Relaxed structures from a DFT study of SiBr4 adsorbed on Si-terminated Mo3Si(110) precovered with 11.8 Si per nm²

They can include metastable forms and reference structures, such as a clean host or a free molecule. Learned potentials proposed many of the starting structures, and made any amorphous part.

A slab (Br4Mo48Si41), relaxed in rev-vdW-DF2 with the first 32 atoms held:
93
Lattice="11.9807 0 0 -3.9936 11.2955 0 0 0 27.5" pbc="T T F"
Si 5.99 0 6
Si 9.984 1.412 6
Si 1.997 2.824 6
Si 5.99 4.236 6
Si -1.997 5.648 6
Si 1.997 7.06 6
Si 5.99 8.472 6
Si -1.997 9.884 6
Mo 0.499 0.706 6.865
Mo 3.494 0.706 6.865
Mo -0.499 3.53 6.865
Mo 8.486 3.53 6.865
Mo 4.493 6.354 6.865
Mo 7.488 6.354 6.865
Mo 0.499 9.178 6.865
Mo 3.494 9.178 6.865
Mo 7.987 0.706 7.729
Mo 5.99 2.118 7.729
Mo 3.994 3.53 7.729
Mo 1.997 4.942 7.729
Mo 0 6.354 7.729
Mo -1.997 7.766 7.729
Mo 7.987 9.178 7.729
Mo 5.99 10.589 7.729
Mo 1.498 2.118 8.594
Mo 10.483 2.118 8.594
Mo 6.489 4.942 8.594
Mo 9.485 4.942 8.594
Mo 2.496 7.766 8.594
Mo 5.491 7.766 8.594
Mo -1.498 10.589 8.594
Mo 1.498 10.589 8.594
Si 3.986 1.401 9.449
Si 7.972 2.814 9.438
Si -0.007 4.221 9.428
Si 7.978 7.049 9.449
Si -0.016 8.463 9.438
Si 3.987 9.868 9.43
Si 0.006 0.018 9.463
Si 4.001 5.667 9.464
Mo 9.451 0.663 10.294
Mo 6.524 0.76 10.346
Mo 5.443 3.467 10.313
Mo 2.555 3.574 10.3
Mo 1.463 6.311 10.293
Mo -1.464 6.409 10.346
Mo -2.546 9.116 10.313
Mo 6.547 9.222 10.3
Mo 9.954 3.528 11.126
Mo 7.962 4.922 11.093
Mo 1.966 9.176 11.123
Mo -0.027 10.57 11.096
Mo 1.973 0.681 11.155
Mo 0.014 2.146 11.205
Mo 5.968 6.328 11.161
Mo 4.005 7.792 11.21
Mo 0.396 4.865 12.059
Mo 4.39 10.51 12.062
Mo 4.529 1.926 12.208
Mo 7.605 2.271 12.201
Mo 3.473 5.022 12.211
Mo 8.522 7.575 12.209
Mo -0.383 7.92 12.2
Mo 7.464 10.671 12.215
Si 9.944 1.318 12.72
Si 2.165 2.867 12.696
Si 5.841 4.137 12.718
Si -1.946 5.595 12.741
Si 1.953 6.964 12.72
Si 6.156 8.514 12.694
Si -2.15 9.786 12.719
Si 2.05 11.242 12.74
Si 3.074 0.545 13.661
Si 0.739 0.914 13.698
Si 7.07 6.19 13.666
Si 4.735 6.561 13.702
Si 1.402 9.136 13.745
Si -0.124 3.121 13.846
Si 9.395 3.488 13.75
Si 3.866 8.77 13.854
Si 7.956 0.608 14.254
Si -0.039 6.252 14.253
Si 5.922 1.93 14.383
Si 1.895 4.687 14.411
Si -2.065 7.588 14.386
Si 5.878 10.319 14.415
Si 7.259 3.925 14.692
Si -0.731 9.582 14.693
Br 3.208 2.047 16.996
Br -3.459 10.905 17.11
Br -0.218 3.106 17.596
Si 1.281 1.518 17.96
Br 1.59 1.282 20.134

A slab (Br4Mo48Si41), relaxed in rev-vdW-DF2 with the first 32 atoms held:
93
Lattice="11.9807 0 0 -3.9936 11.2955 0 0 0 27.5" pbc="T T F"
Si 5.99 0 6
Si 9.984 1.412 6
Si 1.997 2.824 6
Si 5.99 4.236 6
Si -1.997 5.648 6
Si 1.997 7.06 6
Si 5.99 8.472 6
Si -1.997 9.884 6
Mo 0.499 0.706 6.865
Mo 3.494 0.706 6.865
Mo -0.499 3.53 6.865
Mo 8.486 3.53 6.865
Mo 4.493 6.354 6.865
Mo 7.488 6.354 6.865
Mo 0.499 9.178 6.865
Mo 3.494 9.178 6.865
Mo 7.987 0.706 7.729
Mo 5.99 2.118 7.729
Mo 3.994 3.53 7.729
Mo 1.997 4.942 7.729
Mo 0 6.354 7.729
Mo -1.997 7.766 7.729
Mo 7.987 9.178 7.729
Mo 5.99 10.589 7.729
Mo 1.498 2.118 8.594
Mo 10.483 2.118 8.594
Mo 6.489 4.942 8.594
Mo 9.485 4.942 8.594
Mo 2.496 7.766 8.594
Mo 5.491 7.766 8.594
Mo -1.498 10.589 8.594
Mo 1.498 10.589 8.594
Si 3.985 1.401 9.449
Si 7.971 2.815 9.438
Si -0.006 4.221 9.43
Si 7.979 7.049 9.449
Si -0.015 8.462 9.438
Si 3.987 9.869 9.428
Si 0.007 0.019 9.463
Si 3.999 5.666 9.463
Mo 9.45 0.663 10.293
Mo 6.523 0.761 10.346
Mo 5.441 3.468 10.313
Mo 2.553 3.574 10.3
Mo 1.464 6.311 10.294
Mo -1.463 6.408 10.346
Mo -2.544 9.115 10.313
Mo 6.548 9.222 10.3
Mo 9.953 3.528 11.123
Mo 7.96 4.922 11.096
Mo 1.966 9.176 11.126
Mo -0.026 10.57 11.093
Mo 1.974 0.681 11.161
Mo 0.011 2.144 11.21
Mo 5.966 6.329 11.155
Mo 4.007 7.793 11.205
Mo 0.396 4.862 12.062
Mo 4.389 10.512 12.059
Mo 4.528 1.928 12.209
Mo 7.604 2.272 12.2
Mo 3.471 5.023 12.215
Mo 8.522 7.574 12.208
Mo -0.382 7.919 12.201
Mo 7.467 10.67 12.211
Si 9.94 1.316 12.72
Si 2.162 2.866 12.694
Si 5.837 4.138 12.719
Si -1.944 5.594 12.741
Si 1.957 6.966 12.721
Si 6.158 8.515 12.696
Si -2.146 9.785 12.718
Si 2.047 11.243 12.741
Si 3.076 0.543 13.666
Si 0.741 0.913 13.702
Si 9.387 3.489 13.745
Si 7.067 6.194 13.661
Si 4.732 6.562 13.698
Si 3.869 8.77 13.845
Si 1.407 9.136 13.75
Si -0.13 3.122 13.853
Si 7.948 0.604 14.253
Si -0.031 6.256 14.255
Si 5.922 1.941 14.386
Si 1.884 4.671 14.414
Si -2.065 7.578 14.383
Si 5.89 10.335 14.41
Si 7.255 3.936 14.694
Si -0.729 9.574 14.693
Br 7.205 7.704 16.988
Br 4.515 5.284 17.11
Br 3.787 8.786 17.599
Si 5.277 7.187 17.958
Br 5.592 6.949 20.131

A slab (Br4Mo48Si41), relaxed in rev-vdW-DF2 with the first 32 atoms held:
93
Lattice="11.9807 0 0 -3.9936 11.2955 0 0 0 27.5" pbc="T T F"
Si 5.99 0 6
Si 9.984 1.412 6
Si 1.997 2.824 6
Si 5.99 4.236 6
Si -1.997 5.648 6
Si 1.997 7.06 6
Si 5.99 8.472 6
Si -1.997 9.884 6
Mo 0.499 0.706 6.865
Mo 3.494 0.706 6.865
Mo -0.499 3.53 6.865
Mo 8.486 3.53 6.865
Mo 4.493 6.354 6.865
Mo 7.488 6.354 6.865
Mo 0.499 9.178 6.865
Mo 3.494 9.178 6.865
Mo 7.987 0.706 7.729
Mo 5.99 2.118 7.729
Mo 3.994 3.53 7.729
Mo 1.997 4.942 7.729
Mo 0 6.354 7.729
Mo -1.997 7.766 7.729
Mo 7.987 9.178 7.729
Mo 5.99 10.589 7.729
Mo 1.498 2.118 8.594
Mo 10.483 2.118 8.594
Mo 6.489 4.942 8.594
Mo 9.485 4.942 8.594
Mo 2.496 7.766 8.594
Mo 5.491 7.766 8.594
Mo -1.498 10.589 8.594
Mo 1.498 10.589 8.594
Si 3.985 1.401 9.449
Si 7.971 2.815 9.438
Si -0.006 4.221 9.43
Si 7.979 7.049 9.449
Si -0.015 8.462 9.438
Si 3.987 9.869 9.428
Si 0.007 0.019 9.464
Si 3.999 5.666 9.463
Mo 9.45 0.663 10.293
Mo 6.523 0.761 10.346
Mo 5.441 3.468 10.313
Mo 2.553 3.574 10.3
Mo 1.464 6.311 10.294
Mo -1.463 6.408 10.346
Mo -2.544 9.115 10.313
Mo 6.549 9.222 10.3
Mo 9.953 3.528 11.123
Mo 7.96 4.922 11.096
Mo 1.966 9.176 11.126
Mo -0.025 10.57 11.093
Mo 1.974 0.681 11.161
Mo 0.011 2.144 11.21
Mo 5.966 6.329 11.155
Mo 4.007 7.793 11.205
Mo 0.396 4.862 12.062
Mo 4.389 10.512 12.059
Mo 4.529 1.928 12.209
Mo 7.604 2.272 12.2
Mo 3.471 5.023 12.215
Mo 8.523 7.574 12.208
Mo -0.382 7.919 12.201
Mo 7.467 10.67 12.211
Si 9.94 1.316 12.72
Si 2.163 2.866 12.694
Si 5.837 4.138 12.719
Si -1.944 5.594 12.74
Si 1.957 6.966 12.721
Si 6.158 8.515 12.696
Si -2.146 9.785 12.718
Si 2.047 11.243 12.741
Si 3.077 0.543 13.666
Si 0.741 0.913 13.702
Si 9.388 3.489 13.745
Si 7.067 6.194 13.661
Si 4.733 6.562 13.698
Si 3.869 8.769 13.846
Si 1.407 9.136 13.75
Si -0.129 3.122 13.854
Si 7.948 0.604 14.253
Si -0.031 6.256 14.255
Si 5.923 1.941 14.386
Si 1.884 4.671 14.415
Si -2.065 7.578 14.383
Si 5.89 10.335 14.41
Si 7.256 3.935 14.693
Si -0.729 9.574 14.693
Br 7.21 7.703 16.99
Br 4.528 5.276 17.113
Br 3.79 8.776 17.598
Si 5.284 7.182 17.96
Br 5.597 6.947 20.133

A slab (Br4Mo48Si41), relaxed in rev-vdW-DF2 with the first 32 atoms held:
93
Lattice="11.9807 0 0 -3.9936 11.2955 0 0 0 27.5" pbc="T T F"
Si 5.99 0 6
Si 9.984 1.412 6
Si 1.997 2.824 6
Si 5.99 4.236 6
Si -1.997 5.648 6
Si 1.997 7.06 6
Si 5.99 8.472 6
Si -1.997 9.884 6
Mo 0.499 0.706 6.865
Mo 3.494 0.706 6.865
Mo -0.499 3.53 6.865
Mo 8.486 3.53 6.865
Mo 4.493 6.354 6.865
Mo 7.488 6.354 6.865
Mo 0.499 9.178 6.865
Mo 3.494 9.178 6.865
Mo 7.987 0.706 7.729
Mo 5.99 2.118 7.729
Mo 3.994 3.53 7.729
Mo 1.997 4.942 7.729
Mo 0 6.354 7.729
Mo -1.997 7.766 7.729
Mo 7.987 9.178 7.729
Mo 5.99 10.589 7.729
Mo 1.498 2.118 8.594
Mo 10.483 2.118 8.594
Mo 6.489 4.942 8.594
Mo 9.485 4.942 8.594
Mo 2.496 7.766 8.594
Mo 5.491 7.766 8.594
Mo -1.498 10.589 8.594
Mo 1.498 10.589 8.594
Si 3.985 1.402 9.448
Si 7.972 2.816 9.438
Si -0.006 4.222 9.429
Si 7.978 7.048 9.45
Si -0.016 8.462 9.437
Si 3.987 9.868 9.428
Si 0.007 0.018 9.464
Si 4 5.667 9.463
Mo 9.451 0.662 10.293
Mo 6.524 0.761 10.346
Mo 5.442 3.468 10.314
Mo 2.554 3.574 10.301
Mo 1.463 6.31 10.294
Mo -1.464 6.408 10.346
Mo -2.545 9.117 10.314
Mo 6.549 9.222 10.301
Mo 9.955 3.528 11.121
Mo 7.963 4.923 11.099
Mo 1.964 9.175 11.123
Mo -0.026 10.571 11.091
Mo 1.974 0.682 11.162
Mo 0.012 2.146 11.202
Mo 5.967 6.329 11.16
Mo 4.005 7.791 11.209
Mo 0.396 4.865 12.066
Mo 4.388 10.506 12.055
Mo 4.529 1.926 12.211
Mo 7.606 2.265 12.201
Mo 3.471 5.021 12.212
Mo 8.52 7.579 12.207
Mo -0.385 7.921 12.196
Mo 7.463 10.671 12.217
Si 9.943 1.318 12.721
Si 2.161 2.869 12.696
Si 5.838 4.137 12.717
Si -1.944 5.6 12.744
Si 1.957 6.966 12.718
Si 6.154 8.517 12.695
Si -2.148 9.788 12.72
Si 2.045 11.239 12.737
Si 3.074 0.546 13.669
Si 0.74 0.919 13.698
Si 9.384 3.497 13.737
Si 7.065 6.201 13.665
Si 4.729 6.561 13.702
Si 1.402 9.135 13.747
Si -0.138 3.122 13.842
Si 3.869 8.773 13.858
Si 7.946 0.594 14.239
Si -0.023 6.272 14.251
Si 5.924 1.93 14.39
Si 1.888 4.673 14.424
Si -2.07 7.582 14.385
Si 5.875 10.332 14.42
Si 7.25 3.934 14.682
Si -0.732 9.577 14.693
Br -0.143 1.152 17.318
Br -1.273 4.591 17.264
Br 8.35 1.918 17.842
Si 10.421 2.605 18.209
Br 10.787 2.755 20.383

A slab (Br4Mo48Si41), relaxed in rev-vdW-DF2 with the first 32 atoms held:
93
Lattice="11.9807 0 0 -3.9936 11.2955 0 0 0 27.5" pbc="T T F"
Si 5.99 0 6
Si 9.984 1.412 6
Si 1.997 2.824 6
Si 5.99 4.236 6
Si -1.997 5.648 6
Si 1.997 7.06 6
Si 5.99 8.472 6
Si -1.997 9.884 6
Mo 0.499 0.706 6.865
Mo 3.494 0.706 6.865
Mo -0.499 3.53 6.865
Mo 8.486 3.53 6.865
Mo 4.493 6.354 6.865
Mo 7.488 6.354 6.865
Mo 0.499 9.178 6.865
Mo 3.494 9.178 6.865
Mo 7.987 0.706 7.729
Mo 5.99 2.118 7.729
Mo 3.994 3.53 7.729
Mo 1.997 4.942 7.729
Mo 0 6.354 7.729
Mo -1.997 7.766 7.729
Mo 7.987 9.178 7.729
Mo 5.99 10.589 7.729
Mo 1.498 2.118 8.594
Mo 10.483 2.118 8.594
Mo 6.489 4.942 8.594
Mo 9.485 4.942 8.594
Mo 2.496 7.766 8.594
Mo 5.491 7.766 8.594
Mo -1.498 10.589 8.594
Mo 1.498 10.589 8.594
Si 3.984 1.401 9.448
Si 7.973 2.817 9.44
Si -0.005 4.221 9.431
Si 7.979 7.048 9.45
Si -0.016 8.463 9.435
Si 3.988 9.87 9.427
Si 0.007 0.019 9.464
Si 4 5.667 9.462
Mo 9.451 0.664 10.296
Mo 6.523 0.762 10.345
Mo 5.443 3.466 10.311
Mo 2.553 3.571 10.299
Mo 1.462 6.312 10.293
Mo -1.463 6.408 10.344
Mo -2.546 9.117 10.315
Mo 6.549 9.223 10.301
Mo 9.958 3.529 11.124
Mo 7.964 4.923 11.104
Mo 1.966 9.176 11.121
Mo -0.026 10.57 11.09
Mo 1.974 0.681 11.164
Mo 0.013 2.143 11.207
Mo 5.97 6.331 11.158
Mo 4.005 7.792 11.207
Mo 0.399 4.863 12.068
Mo 4.388 10.504 12.054
Mo 4.524 1.926 12.211
Mo 7.604 2.263 12.206
Mo 3.473 5.025 12.196
Mo 8.521 7.582 12.208
Mo -0.384 7.921 12.192
Mo 7.463 10.672 12.214
Si 9.941 1.321 12.727
Si 2.159 2.874 12.702
Si 5.831 4.138 12.707
Si -1.939 5.606 12.741
Si 1.954 6.966 12.72
Si 6.154 8.519 12.696
Si -2.146 9.789 12.721
Si 2.041 11.239 12.733
Si 3.068 0.55 13.671
Si 0.733 0.921 13.709
Si 9.366 3.515 13.732
Si 7.061 6.207 13.664
Si 4.726 6.563 13.694
Si 1.394 9.136 13.742
Si -0.166 3.12 13.829
Si 3.856 8.769 13.85
Si 7.936 0.58 14.236
Si -0.021 6.261 14.258
Si 5.92 1.922 14.391
Si 1.93 4.698 14.401
Si -2.058 7.584 14.38
Si 5.879 10.327 14.418
Si 7.229 3.933 14.66
Si -0.734 9.581 14.697
Br 9.143 2.024 17.325
Br 0.056 4.143 17.557
Br 8.745 5.612 17.66
Si 9.961 3.86 18.267
Br 9.916 3.658 20.467
